DFT (r2SCAN) gives trigonal Ba₂H₃Cl (No. 164) a field gradient Vzz (Ba) of 8.72 ×10²¹ V/m², a field gradient's asymmetry (Ba) of 0.00, a quadrupole coupling size (Ba) of 49.8 MHz, a highest NQR line (Ba) of 24.9 MHz, a field gradient Vzz (Cl) of -0.55 ×10²¹ V/m² and a field gradient's asymmetry (Cl) of 0.00.
DFT (r2SCAN) predicts that orthorhombic Ni₄SmSi (No. 65) has a field gradient Vzz (Si) of 2.44 ×10²¹ V/m² and a field gradient's asymmetry (Si) of 0.08.